Compound; Space group; System; Method; Remark; E_f − E_f,min for Co sites, Al-rich limit bounded by zero native defect formation energy [eV]; E_f − E_f,min for Co sites, Zr-rich limit bounded by zero native defect formation energy [eV]; ΔEf relative to the most stable Co site (midpoint chemical potentials) [eV]
Al₃Zr (zirconium trialuminide); I4/mmm, no. 139; Co_Al defect, Al site, Wyckoff position 4d, Al3Zr-type (D0_23); DFT-PBEsol; "not checked against measurements; it's magnetic in only some functionals"; 1.32; 0.29; 0.29